Q: What does HSE06 hybrid DFT give for ZrO(CO3) (Amm2)?
A: The calculated minimum direct band gap is 4.87 eV.

Q: What does HSE06 hybrid DFT give for Ge2S3 (Cmcm)?
A: The calculated energy band gap is 2.35 eV.